Within HSE06, the (100) surface of I4 Ra1 [P-1, triclinic] (17.4 Å thin film) is found to have an electron affinity of 3.80 eV.
Within HSE06, a Ti atom occupying a Sc lattice site in Cu2 Ga2 Sc1 Y1 [P-3m1, trigonal] (substitution level 1/6) is found to have a density of states within about 0.4 eV of the Fermi level of 0.398 states/eV per atom.
Within r2SCAN, a Mg atom occupying an In lattice site (site 5 of 5) in Al2 As4 In5 N3 [R3m, rhombohedral] (substitution level 1/15) is found to have a density of states within about 0.4 eV of the Fermi level of 0.089 states/eV per atom.
Ca5 S6 Sr1 [C2/m, monoclinic] was studied in HSE06, where its calculated smallest direct gap equals 4.033 eV and its hole mass (harmonic mean over directions) equals 0.500 m_e.
Within rVV10, the neutral Al vacancy (next to 4 S) in Al1 P1 S2 Se2 [P222, orthorhombic] (24-atom host supercell) is found to have a net spin moment of the cell of 1 μB and a largest spin moment on one atom of 0.259 μB.
Within EAM (force field), Au3Ag2 [P4/m] is found to have a lowest optical phonon at the zone centre (negative if imaginary) of 67.08 cm⁻¹.
Within GAM, the (11-20) surface of SnGe3 [R-3] (15.5 Å film) is found to have a work function of 4.35 eV.
Within PBEsol+DMFT, D022 VAl3 [I4/mmm, tetragonal] is found to have a largest lasting moment of a d shell in the paramagnet of 0.169 μB and a largest instantaneous moment of a d shell of 1.847 μB.
The neutral S vacancy (site 1 of 5) in Mo3 Re1 S5 Se3 [Cm, monoclinic] (24-atom host supercell) was studied in r2SCAN (remark: doubtful: the cells may differ in a second way, such as a distortion that only some of them made, so their differences needn't come from the stated change), where its density of states within about 0.4 eV of the Fermi level equals 0.332 states/eV per atom.
In2 La3 Zn1 [P4/mmm, tetragonal] was studied in BLYP (remark: doubtful: it includes the strain energy of another functional's geometry), where its formation energy equals -0.41 eV per atom.
Hg substituting for Cu in MgCu2GeTe4 [I-42m] (1 in 10) was studied in PBEsol (remark: doubtful), where its substitution energy equals 0.19 eV.
Within r2SCAN, Al2 Au1 Nb1 [P4/mmm, tetragonal] is found to have a density of states within about 0.4 eV of the Fermi level of 0.329 states/eV per atom.